DFT results

Calculations on hexagonal Zr$_{10}$Sn$_3$Sb$_3$ (zirconium tin antimonide) (space group P$\bar{6}$2m) with r²SCAN+rVV10 yield a shear modulus of 32 GPa and a Young's modulus of 87.7 GPa.

With r2SCAN meta-GGA, we obtain for tetragonal La-Ga-Al compound LaGaAl (space group I4$_1$md) a shear modulus of 48 GPa and a Young's modulus of 118 GPa.

Calculations on Tb$_2$GeCl$_2$ (space group P$\bar{3}$m1) with r²SCAN+D4 yield a shear modulus of 19 GPa and a Young's modulus of 46 GPa.

With r²SCAN+rVV10, we obtain for Sc3MgO (space group Pm-3m) a shear modulus of 69 GPa and a Young's modulus of 166 GPa.

With r2SCAN meta-GGA, we obtain for tetragonal Zr$_2$H$_3$ (zirconium hydride) (space group P4$_2$/mcm) a shear modulus of 53 GPa and a Young's modulus of 141 GPa.

With r2SCAN meta-GGA, we obtain for orthorhombic Pd-Al compound Pd$_5$Al$_6$ (space group Immm) a shear modulus of 62 GPa and a Young's modulus of 163 GPa.

With r2SCAN meta-GGA, we obtain for Rb3Y(BO3)2 (space group Pnnm) a shear modulus of 33 GPa and a Young's modulus of 87 GPa.

Calculations on Nd5Se2S2 (space group R-3m) with r2SCAN meta-GGA yield a shear modulus of 27 GPa and a Young's modulus of 72 GPa.

Calculations on hexagonal Y$_3$AlN$_2$ (yttrium aluminum nitride) (space group P6$_3$/mmc) with r2SCAN meta-GGA yield a shear modulus of 74 GPa and a Young's modulus of 181 GPa.

Calculations on tetragonal Co-Ru-Ga compound CoRu$_6$Ga (space group P4/mmm) with r2SCAN meta-GGA yield a shear modulus of 115 GPa and a Young's modulus of 302 GPa.

Calculations on CeNi2Ga (space group Pnma) with r²SCAN+rVV10 yield a shear modulus of 35 GPa and a Young's modulus of 96 GPa.

Calculations on cubic Pt-Ag compound Pt$_7$Ag (space group Fm$\bar{3}$m) with r2SCAN meta-GGA yield a shear modulus of 71 GPa and a Young's modulus of 195 GPa.